Computed values

compound; system; functional; remark; shortest bond from adsorbate O to surface Ta [Å]
SiMe3(OEt) adsorbed on bare θ-TaN(0001), ending in Ta; coverage 1.12 per nm², intact; rev-vdW-DF2; "the surface is metastable, as it has a lower form; at best metastable, as a reacted form is lower in r2SCAN+rVV10"; 2.21